DFT results

Crystal; Case; Method; Remark; Result
(101)-oriented alpha-cristobalite SiO₂ with a silanol number of 4.9 OH/nm2 (all single silanols); reaction O-H* + SnMe(NMe2)3 → O-SnMe(NMe2)2* + HNMe2 (first ligand exchange), 1.63 nm² cell; transition-state theory on RPBE//r²SCAN+rVV10; "r2SCAN+rVV10 missed its lab check on barriers; a barrierless path may exist"; "log_10 k(100 °C) for barrier crossing by the adsorbed reactant (k in s⁻¹) 9.0; log_10 k(200 °C) for barrier crossing by the adsorbed reactant (k in s⁻¹) 9.6; log_10 k(300 °C) for barrier crossing by the adsorbed reactant (k in s⁻¹) 10.0; log_10 k(400 °C) for barrier crossing by the adsorbed reactant (k in s⁻¹) 10.3"
β-Si₃N₄(0001) slab capped with 6.0 NH₂/nm² and 6.0 NH/nm²; "etch step (*N)2(*NH)GeF + HCl(g) → (*N)2GeClF···*NH2 (HCl adding across the Ge-N back bond (to *NH); Ge in place of the reacting Si atom), 1.50 nm² cell"; transition-state theory on HSE06-D3(BJ)//r²SCAN+rVV10 with a ωB97M-V cluster correction; "r2SCAN+rVV10 missed its lab check on barriers; a higher saddle may lie on the way; a proton is already shared or passed in the adsorbed state"; "log10 of the forward rate constant (s⁻¹) at 25 °C, starting from the adsorbed reactant -8.4; log10 of the forward rate constant (s⁻¹) at 250 °C, starting from the adsorbed reactant 0.8; log10 of the forward rate constant (s⁻¹) at 600 °C, starting from the adsorbed reactant 5.8"
4H-SiC(0001) fully terminated by H on the top-layer Si atoms, one per atom; reaction Si-H* + SiH3(NiPr2) → Si-SiH3* + HNiPr2 (ligand exchange on a hydrogen-ended surface), 0.98 nm² cell; transition-state theory on r²SCAN+rVV10; "not checked against measurements; a lower path may exist; on the hexagonally stacked one of this polytype's two terraces"; "log_10 k(100 °C) for barrier crossing by the adsorbed reactant (k in s⁻¹) -16.0; log_10 k(200 °C) for barrier crossing by the adsorbed reactant (k in s⁻¹) -10.1; log_10 k(300 °C) for barrier crossing by the adsorbed reactant (k in s⁻¹) -6.2; log_10 k(400 °C) for barrier crossing by the adsorbed reactant (k in s⁻¹) -3.5"
otherwise clean Si(001)-2×1 with rebonded SB steps; reaction CH3* + H* → CH4(g) (recombinative desorption) at the two atoms of the upper terrace's last dimer (Si-CH3 and Si-H), 4.73 nm² cell; transition-state theory on HSE06-D3(BJ)//r²SCAN+rVV10; "r2SCAN+rVV10 missed its lab check on barriers; the steps were kept buckled, though a level form with spins is lower in some methods"; "common logarithm of the reaction rate constant over the barrier (s⁻¹) at T = 400 °C -7.2; common logarithm of the reaction rate constant over the barrier (s⁻¹) at T = 600 °C -2.5; common logarithm of the reaction rate constant over the barrier (s⁻¹) at T = 800 °C 0.5; common logarithm of the reaction rate constant over the barrier (s⁻¹) at T = 1000 °C 2.6"
otherwise Cl-covered Si(001)-2×1; reaction F* + H* → HF(g) (recombinative desorption) at the two atoms of one dimer (Si-F and Ge-H), 2.36 nm² cell; transition-state theory on HSE06-D3(BJ)//r²SCAN+rVV10 with a ωB97M-V cluster correction; "r2SCAN+rVV10 missed its lab check on barriers; the products lie above the transition state"; "decadic logarithm of the unimolecular rate constant in s⁻¹ for barrier crossing at 400 °C -5.8; decadic logarithm of the unimolecular rate constant in s⁻¹ for barrier crossing at 600 °C -1.4; decadic logarithm of the unimolecular rate constant in s⁻¹ for barrier crossing at 800 °C 1.3; decadic logarithm of the unimolecular rate constant in s⁻¹ for barrier crossing at 1000 °C 3.2"
otherwise clean Ge(001)-(2×1) surface; "reaction Ga(CH3)2* → GaCH3* + CH3* (decomposition of an adsorbed fragment; the group's CH3 moves to a surface Ge atom that is three or more bonds from its site, and its Ga atom bonds to a surface Ge atom that is two bonds from its site) at the two atoms of one dimer (Ge-Ga(CH3)2 and Ge-CH3), 2.56 nm² cell"; transition-state theory on rev-vdW-DF2//r²SCAN+rVV10; "r2SCAN+rVV10 missed its lab check on barriers; may be too high, as neighbouring dimers tilt alike at a saddle"; "common logarithm of the reaction rate constant over the barrier (s⁻¹) at T = 300 °C 7.8; common logarithm of the reaction rate constant over the barrier (s⁻¹) at T = 400 °C 8.5; common logarithm of the reaction rate constant over the barrier (s⁻¹) at T = 500 °C 8.9"